## cubic Ir$_4$Sc$_3$PaSb$_4$ [P-43m]
DFT (r2SCAN) results
shear elastic modulus: 56 GPa
Young modulus: 147 GPa

## Sc2Co4H [R3m]
DFT (r2SCAN) results
shear elastic modulus: 50 GPa
Young modulus: 134 GPa

## SiOF2 [Ama2]
DFT (r2SCAN) results
shear elastic modulus: 13 GPa
Young modulus: 32 GPa

## monoclinic arsenic triselenide (As$_2$Se$_3$) [C2/m]
r2SCAN+rVV10 results
shear elastic modulus: 20 GPa
Young modulus: 49 GPa
measured: As2Se3 (amorphous): shear modulus 8 GPa; As2Se3 (amorphous, glass): Young's modulus 18.3 GPa